formula, space group, system, functional, remark, energy difference ΔE with respect to the Pm-3m phase [meV per atom]
cubic PbTiO3, Pm-3m, started as Pmmm, rVV10, -, 0.00
rhombohedral perovskite LaAlO3, -, -, r2SCAN, doubtful: it includes the strain energy of another functional's geometry, -1.79
Bi, P63/mmc, -, LDA, doubtful, 69.38
YAH (YAlO3), -, -, PBEsol, -, -21.52